Computed values

reaction Ir(EtCp)(chd)* → Ir(EtCp)* + chd* on Ir(111) precovered with 1.2 (EtCp) per nm², 1.61 nm² cell, chd: 1,3-cyclohexadiene by optB88-vdW//rev-vdW-DF2 (remark: the same calculation in rev-vdW-DF2 missed its lab check on clean surfaces' barriers; the clean surface's value is doubtful; it binds differently on the clean surface) => energy of the transition state less that on the clean surface, both relative to the gas 2.10 eV
gas-phase ion-pair formation e⁻ + IrCp(C2H4)(CO) → IrCp(C2H4)⁻ + CO⁺ + e⁻ by PBE0-D3(BJ)//ωB97X-D3(BJ) (remark: not checked against measurements) => thermochemical threshold energy at 0 K 15.93 eV
m-HfO₂, Ru substituting for Hf (Ru(Hf)), net spin 1 μB at charge -3 and 0 μB at charge -4, in a metastable form at charge -3 by DFT (r2SCAN) (remark: one charge is never the lowest (negative U); one vibration describes it poorly; such values missed their lab check) => Huang Rhys factor (charge -3, from the geometry of charge -4) 57, effective phonon energy (charge -3, along the -3/-4 configuration coordinate) 23 meV, Huang Rhys factor (charge -4, from the geometry of charge -3) 58, effective phonon energy (charge -4, along the -3/-4 configuration coordinate) 24 meV
gaseous tBu-amd⁺, singlet, rearranged, cation of: the neutral radical of the N,N'-di-tert-butylacetamidinato ligand by ωB97X-D3(BJ) => least positive Hirshfeld charge on one N atom -0.14 e, most positive Hirshfeld charge on one N atom 0.00 e
monoclinic P21/c Hf₀.₅Zr₀.₅O₂ co-doped with Y (6.25%) and Ta (6.25%) on the cation sublattice, clamped to the polar phase's (001) plane at -2% biaxial strain, in its own lowest orientation, one quasi-random Hf14Zr14Y2Ta2O64 cell by DFT (PBEsol) (remark: not checked against measurements) => shortest edge of the pseudocubic cell 4.943 Å, middle edge of the pseudocubic cell 5.142 Å, longest edge of the pseudocubic cell 5.368 Å
zinc-blende GeSi (F-43m), Er on Si's site, with chemical potentials relative to the elements of 0 eV for Er and 0 eV for Si by r2SCAN with HSE06 band edges (remark: the guest's 4f shell is frozen; not checked against measurements) => formation energy with Fermi level at valence band top (charge -1) 2.32 eV, formation energy with Fermi level in mid gap 1.77 eV
Cu (Fm3̄m, No. 225), substitutional Ca on the Cu site at the maximum of the generalized stacking fault energy (GSFE) curve for 1/2[11̄0] slip on the (110) plane by DFT (r2SCAN) => Bader charge of Ca (on the site nearest the fault plane) 1.25 e, distance from Ca to its nearest atom (on the site nearest the fault plane) 2.527 Å, Bader charge of Ca (far from the fault) 1.20 e, distance from Ca to its nearest atom (far from the fault) 2.648 Å, relaxation volume (far from the fault) 14.2 Å³
NiCl₂ (101̄4), ligand transfer Cl* + Si(CH3)3(NMe2) → NMe2* + SiCl(CH3)3, which hands NMe2 to a top Ni atom (originally bonded to 5 Cl), 1.44 nm² cell by rev-vdW-DF2//r2SCAN+rVV10 (remark: not checked against measurements; includes a rearrangement after desorption; its electronic state is in doubt) => desorption energy of the gaseous product -0.21 eV